According to PBEsol, the band of the O-H stretch of weakly hydrogen-bonded OH bonded to Si (one mode per cell) at the reacting site after the step O-H* + O-Si(nPr)Cl2* → (O)2Si(nPr)Cl* + HCl (earlier: Si(nPr)Cl3 binds at O-H and loses Cl as HCl) on a-SiO₂ (4.1 OH/nm²) (1.5 nm² supercell) (remark: one small patch, and a learned potential made the glass; the product may have lower forms) has a mean bond distance of the stretching bonds of 0.977 Å.